First-principles data

Calculations on the Si(Al) defect in theta-aluminium oxide (0 charge state, spin-1/2, at the Al site with 4 O neighbors at an average distance of 1.77 Å, near-C1 symmetry) with DD-PBE0 on HSE06 geometries (remark: this charge is never the stable one) yield a summed spin population Σρ(Al) of 0.22 electrons, a summed spin population Σρ(O) of 0.41 electrons and a summed spin population Σρ(Si) of 0.38 electrons.